r2SCAN+rVV10 run on layered hexagonal AlN alloyed with Ca and Ti (8.33% and 8.33% of the cation sublattice, respectively), flat layers imposed, in-plane lattice fixed to that of wurtzite (0001) at -2% biaxial strain, one Al40Ca4Ti4N48 special quasirandom structure finished: effective coordination of Al atoms = 3.2, mean interatomic distance from Al to its bonded neighbors = 1.788 Å, effective coordination of Ca atoms = 4.2, mean interatomic distance from Ca to its bonded neighbors = 2.111 Å, effective coordination of Ti atoms = 3.8, mean interatomic distance from Ti to its bonded neighbors = 1.881 Å
RPBE on r2SCAN geometries run on (2×1)-O phase on Mo(110), with half a monolayer of O in threefold hollow sites, one impact of a neutral 50 eV Ar atom, normal incidence, aimed 0.1 Å from the highest atom (O), path passing 0.10 Å from O 1.1 Å above the top and 1.65 Å from Mo at the top, slab at 0 K (remark: not checked against measurements; one trajectory, not a mean) finished: energy of the relaxed post-impact slab and all outgoing species at rest, relative to the initial slab plus the isolated projectile = 4.08 eV
r²SCAN run on Ni2Si [Pnma], one excess Ag atom, occupying a Ni site after displacing its Ni atom finished: Ag Bader charge = -0.07 e, local magnetic moment on Ag = 0 μB, Ω_rel = 25.4 Å^3, closest Ag-Si contact = 2.49 Å, closest Ag-Ni contact = 2.64 Å
r2SCAN molecular dynamics run on hydroxylated α-Al2O3(0001), with 15.3 bridging OH per nm², then modified (OH replaced by Cl: 15.3 per nm²), recoil ejection of Al2Cl5 from the surface, one trajectory at 0 K in a 1.37 nm² cell, Al2Cl5 recoiling as a unit along the outward normal with 3.395 eV, with 2 Al-Cl bonds to the surface and Al 1.71 Å under the highest atom, departing fragment: kicked atoms with clinging ligands, less any broken away finished: sum of the atomic-sphere magnetic moments of the departing fragment at 266.04 fs = 0.00 μB, sum of the atomic-sphere magnetic moments of the departing fragment at 317.03 fs = 0.00 μB, sum of the atomic-sphere magnetic moments of the departing fragment at 368.03 fs = 0.00 μB, sum of the atomic-sphere magnetic moments of the departing fragment at 425.03 fs = 0.00 μB, sum of the atomic-sphere magnetic moments of the departing fragment at 497.03 fs = 0.00 μB, sum of the atomic-sphere magnetic moments of the departing fragment at 617.02 fs = 0.00 μB
HSE06 run on Ga on Si's site near the interface of SiO2 on the polar faces of Al0.25Ga0.75N, 5.8 Å into the amorphous SiO2 from interface 2, the N face, (000-1), of Al0.25Ga0.75N against SiO2, at a site bonded to 4 O (remark: one site in one model; includes a wider rearrangement of the stack; involves a charge at which the stack's own anions bond to each other; not converged with the cell's size; this method missed its lab check) finished: energy of the +2/+1 transition level relative to the valence-band edge of Al0.25Ga0.75N = 0.59 eV, trap level (+2/+1) below E_C of Al0.25Ga0.75N = 3.13 eV, +2/+1 trap level above the valence band edge of amorphous SiO2 = 1.42 eV, separation between the amorphous SiO2 conduction-band edge and the +2/+1 trap level, E_C − E_t = 6.05 eV
TASK run on oxygen vacancy near the interface between Al2O3 and In-terminated InP(001), 5.8 Å into the amorphous Al2O3 from interface 1, the upper cation-terminated (001) face of InP against Al2O3, at a site bonded to 3 Al (remark: one site in one model; shallow levels aren't counted; a nearby site is lower; a lower state of another sort isn't counted; a lower structure may be missing) finished: equilibrium defect charge state across the full band gap of InP = 2 e
binary-encounter-Bethe (BEB) theory on G0W0 levels//ωB97X-D3(BJ) run on gaseous CrO2H2, name: dihydridodioxochromium (remark: not checked against measurements) finished: electron-impact ionisation rate coefficient for Maxwellian electrons at kT = 2 eV = 6.4e-17 m³/s, electron-impact ionisation rate coefficient for Maxwellian electrons at kT = 3 eV = 7.7e-16 m³/s, electron-impact ionisation rate coefficient for Maxwellian electrons at kT = 5 eV = 6.6e-15 m³/s, electron-impact ionisation rate coefficient for Maxwellian electrons at kT = 10 eV = 4.1e-14 m³/s
r²SCAN run on Al [Fm-3m], one phosphorus atom captured by a single vacancy (remark: not checked against measurements) finished: base-10 logarithm of the number of vacancies per host atom needed to bind half of the phosphorus atoms at 100 °C = -37.9, base-10 logarithm of the number of vacancies per host atom needed to bind half of the phosphorus atoms at 400 °C = -21.4, base-10 logarithm of the number of vacancies per host atom needed to bind half of the phosphorus atoms at 800 °C = -13.8
optB88-vdW//rev-vdW-DF2 run on bond scission of adsorbed Al(CH3)2Cl that gives Al(CH3)2* and Cl* on rhodium (100) (remark: the same calculation in rev-vdW-DF2 missed its lab check; it probably has a faster way to split) finished: energy barrier for the surface reaction from the adsorbed initial state = 0.21 eV, energy of the activated complex relative to the reactant in the gas phase = -1.94 eV
DD-RSH-CAM run on monoclinic ZrO2 [P21/c], As on O's site, on the 4e site with 3 Zr + 1 O neighbours at a mean 2.21 Å (remark: an unsure finite-size correction; this method missed its lab check) finished: (7+/5+) defect level above the top of the valence band = 1.99 eV, (7+/5+) defect level below the bottom of the conduction band = 4.33 eV
PBEsol + defect scattering theory run on Al3Ti [I4/mmm], vacancy on the Ti sublattice neighboring a C interstitial, D0_22 structure (remark: not checked against measurements; probably only metastable against splitting into two defects) finished: Tr(Δρ_0)/(3c) (c → 0) = 35.3 μΩ cm per at.%
HSE06 run on beta-Ga2O3 [C2/m], vacancy on the O sublattice neighboring a S atom occupying an O lattice site, charge +1, spin 1/2, on the O site with 3 Ga at a mean 1.91 Å and the O site with 3 Ga at a mean 1.91 Å, about C1 symmetry, nucleus: O with 3 Ga at 1.84 to 1.95 Å, 1.85 Å from the atom with the most spin (remark: this charge is never the stable one) finished: isotropic hyperfine parameter a for ¹⁷O = -31.0 MHz, axial component of the ¹⁷O hyperfine tensor, (A∥ − A_iso)/2 = -6.92 MHz, ¹⁷O C_Q = 6.65 MHz, EFG asymmetry (V_xx − V_yy)/V_zz = 0.12, net unpaired spin inside the atomic Voronoi polyhedron = 0.042 electrons, spin-up minus spin-down s occupation in the atom's PAW sphere = 0.004 electrons
HSE06 run on normal Si–Si bond plus 2 extra F atoms near the interface of SiO2 with Si0.75Ge0.25(001) pseudomorphically strained to Si, 1.5 Å from interface 1 on the Si0.75Ge0.25 side (remark: one site in one model; includes a wider rearrangement of the stack; its depth differs with its charge; not checked against measurements) finished: E_B (positive = exothermic binding) from 2 atomic F, same charge 0 on both sides of the reaction = 8.91 eV, E_bind (positive = bound) referenced to 2 F atoms in vacuum, E_F = E_V of Si0.75Ge0.25 = 8.91 eV, E_b relative to 2 isolated F atoms (E_b > 0 if bound), E_F at midgap of Si0.75Ge0.25 = 8.91 eV, energy gained on binding 2 isolated fluorine atoms, Fermi level at the CBM of Si0.75Ge0.25 = 8.91 eV
r2SCAN+rVV10 run on tetragonal (P42/nmc) Hf0.5Zr0.5O2 with Sc on 6.25% of the cation sites and H on 3.12% of the anion sites, stress-free, one quasi-random Hf15Zr15Sc2O62H2 cell (remark: this method missed its lab check) finished: relative energy with respect to the ferroelectric Pca2_1 phase = 49.2 meV per formula unit
r²SCAN run on Ti-site Pd in amorphous TiB2, averaged over sites (remark: not checked against measurements; a learned potential made the glass; some hops differ from the host atom's; sites were chosen for an easy hop of the host's atom) finished: solute–vacancy binding energy for an adjacent Ti vacancy (positive = attraction) = 0.03 eV
ωB97M-V//ωB97X-D3(BJ) run on the gas-phase dissociative ionization e⁻ + NiMe2(cod) → NiMe(cod)⁺ + CH3 + 2 e⁻, cod: 1,5-cyclooctadiene (remark: not checked against measurements; a ground state's spin is unsure) finished: thermodynamic threshold (T = 0 K) = 8.17 eV
r²SCAN run on amorphous indium gallium zinc oxide with an atomic ratio of In:Ga:Zn = 1:3:6, O atom (bonded to 4 Zn; 3.29 Å from the defect) at an O vacancy (charge 0; the missing O was bonded to 1 Ga and 3 Zn; nearest metals Zn at 1.7 Å, Zn at 1.7 Å, Zn at 1.9 Å, Ga at 2.1 Å and Ga at 3.3 Å) (remark: not checked against measurements; a learned potential made the glass; with the core hole its sign may differ) finished: O 1s binding energy shift without final-state effects, relative to the O average in the defect-free film = 0.03 eV, O 1s binding energy shift without final-state effects, relative to the same atom in the absence of the defect = -0.11 eV
rev-vdW-DF2 run on bare m-HfO2(-111) surface, ordered monolayer of the carboxylic acid C8H8O2 (R-COOH → RCOO* + H*, R = benzyl, H* on a surface anion) (remark: this kind of calculation missed its lab check) finished: surface coverage giving the lowest energy per molecule, out of 2.29 and 4.58 = 2.29 molecules/nm²
PBE0-D3(BJ)//ωB97X-D3(BJ) run on gas-phase reaction MoO2(acac)2 + SiH(NH2)3 → MoH(O)2(acac) + Si(NH2)3(OC(CH3)(CHC(O)(CH3))), second reactant: a molecular model of a hydride on nitride; surface modeled: silicon nitride; acac: acetylacetonate (remark: not checked against measurements) finished: H(products) − H(reactants) at 298 K = 43.2 kJ mol⁻¹
PBEsol run on clean TaC(100) surface with an adsorbed Sn_5 cluster, prior to any reaction with the substrate (remark: the same calculation in r2SCAN+rVV10 missed its lab check; a larger cell may hold a lower, longer shape) finished: heaped or upright minus flat-lying energy difference = 0.75 eV
TASK on r2SCAN geometries run on R-3c α-Ga2O3 with 1.56% Ta_Ga (Ta concentration 6.5×10²⁰ cm⁻³), neutral dopants repeated periodically, r2SCAN lattice constants of the undoped host, site symmetry 1, SOC neglected (remark: the same calculation in HSE06 missed its lab check; another form is close in energy, and other methods may prefer it; the band is ill-defined, so it's taken as rigid; dopant states pin the Fermi level, so the carrier count is an estimate) finished: Fermi energy E_F above the valence-band maximum (VBM) = 5.357 eV
rev-vdW-DF2 run on the reaction HfCp2(NH)Cl2* → Hf(HCl)Cp2NCl* on Hf/N-terminated HfN(100) (remark: this method missed its lab check; the path's real top is probably higher; probably too high; only an estimate, as no saddle converged) finished: energy barrier for the surface reaction from the adsorbed initial state = 3.19 eV
rev-vdW-DF2 run on reaction 2 WOCl4(g) → W(s) + WO2Cl2(g) + 3 Cl2(g) (remark: this method missed its lab check, putting depositions too far uphill) finished: ZPE-uncorrected reaction energy (electronic energies only) = 7.04 eV, free energy of reaction, ΔG_r, at 200 °C and a partial pressure of 1 bar for each gas = 5.66 eV, free energy of reaction, ΔG_r, at 300 °C and a partial pressure of 1 bar for each gas = 5.40 eV, free energy of reaction, ΔG_r, at 400 °C and a partial pressure of 1 bar for each gas = 5.14 eV
r²SCAN run on TiSi [Pnma], Ru diffusing by the vacancy mechanism, on the Ti site, paired with a V_Ti, axes b < c < a, rich limits from the pure elements or spontaneous vacancy formation, competing phases ignored (remark: this method missed its lab check; diffusion in real samples may be far faster) finished: activation energy of diffusion with equilibrium vacancies, Ti-rich = 6.21 eV, activation energy of diffusion with equilibrium vacancies, Si-rich = 4.60 eV